crystal; symmetry; system; theory; calculated VBM–CBM gap [eV]
ordered Cd0.2Zn0.8O; R3m; +3% (0001) biaxial strain, out-of-plane dimension fixed; DD-r2SCANH; 2.21
Zr3SSe5; P3m1; -; M08-SO; 3.28